Simulation summary

With HSE06, we obtain for Sn3Pb intermetallic (I-42d) a theoretical band gap of 0.00 eV. Calculations on the hafnium iron silicide Hf2FeSi (I-4m2) with MACE-MPA-0 (machine-learned potential) yield a bulk modulus of 135 GPa. With rev-vdW-DF2, we obtain for the titanium platinum sulfide Ti3PtS8 (R-3m) a formation energy of -1.16 eV per atom. Calculations on delafossite ScAgO2 with HSE06 yield a bulk modulus of 133 GPa. Calculations on Pt7Ni3 intermetallic (C2/m) (ferromagnetic (010) planes stacked antiferromagnetically) with PBEsol yield a magnetic moment of 0.00 μB per atom. Calculations on the tin hafnium selenide SnHfSe4 (P-42c) with r2SCAN yield an onset of strong absorption (10 per μm) of 2.226 eV, a reflectance at 589 nm of 25.76 %, a refractive index at 589 nm of 3.022, an extinction coefficient at 589 nm of 0.326, a refractive index at 193 nm of 1.682 and an extinction coefficient at 193 nm of 1.718. Calculations on Y4CoTe3 (Cmmm) with SevenNet-l3i5 (machine-learned potential) yield a bulk modulus of 52 GPa. Calculations on the magnesium lanthanum oxide Mg3La2O6 (R3m) with PBEsol (remark: doubtful) yield a static dielectric constant of 18.9. Calculations on the barium titanium ruthenium oxide Ba4TiRu3O12 (R-3m) (pressure: 5 GPa) with r2SCAN yield a volume of 13.0 Å³ per atom. Calculations on NbOI2 (C2/m) with SCAN+rVV10 yield a theoretical smallest direct gap of 0.941 eV. Calculations on Ti2Ag intermetallic (I4/mmm) with vdW-DF3-opt1 yield a density of states within about 0.2 eV of the Fermi level of 0.747 states/eV per atom and a mean Fermi velocity of 3.262 10⁵ m/s. Calculations on the lithium magnesium chloride Li2MgCl4 (Cmmm) with ωB97X yield a theoretical band gap of 12.24 eV. With LDA, we obtain for the yttrium bismuth oxide Y2BiO2 (I4/mmm) (pressure: 5 GPa) a density of states within about 0.2 eV of the Fermi level of 0.116 states/eV per atom. With PET-OMat-S (machine-learned potential), we obtain for Mg2Co2Ga intermetallic (Immm) (remark: without LO-TO splitting) a highest zone-center phonon of 292 cm⁻¹. With HSE06, we obtain for the barium yttrium silver selenide BaYAgSe3 (Cmcm) a theoretical smallest direct gap of 2.425 eV. With r2SCAN, we obtain for the gold gallium antimonide AuGa4Sb (R-3m) a formation energy of -0.03 eV per atom. Calculations on LaAlSe2 (Cm) (at 6 GPa) with r2SCAN0 yield an onset of strong absorption (10 per μm) of 2.356 eV, a reflectance at 589 nm of 34.68 %, a refractive index at 589 nm of 3.855, an extinction coefficient at 589 nm of 0.185, a refractive index at 193 nm of 2.893 and an extinction coefficient at 193 nm of 2.075. Calculations on the strontium copper sulfide SrCu2S2 (I4/mmm) with PBEsol+D3 yield an elastic constant C13 of 55.25 GPa, an elastic constant C33 of 141.9 GPa, an elastic constant C44 of 22.84 GPa, a Poisson's ratio (Hill average) of 0.324, a longitudinal speed of sound in a polycrystal of 4.875 km/s and a transverse speed of sound in a polycrystal of 2.486 km/s. Calculations on Hg7In intermetallic (Fm-3m) with HSE06 yield a bulk modulus of 14 GPa. With r2SCAN, we obtain for KBaAs (P-62m) a bulk modulus of 27 GPa. With rev-vdW-DF2, we obtain for the tantalum zinc bromide Ta2ZnBr6 (C2/m) a volume of 24.3 Å³ per atom. Calculations on GaInPAs (Pmm2) ((001) biaxial strain, ε = -0.8%) with PBEsol yield a theoretical band gap of 0.30 eV. With N12, we obtain for the sodium beryllium tin phosphide Na2BeSnP2 (P3m1) a hole mass (harmonic mean over directions) of 0.320 m_e, a shear modulus (Hill average) of 21.90 GPa, a Young's modulus (Hill average) of 56.11 GPa, an elastic constant C11 of 127.4 GPa and an elastic constant C12 of 27.53 GPa. Calculations on Hf2GeSiO8 (I-4) (+1.5% biaxial strain in the (001) plane, other dimensions held) with r2SCAN yield a mean in-plane stress, positive in tension of 9.141 GPa.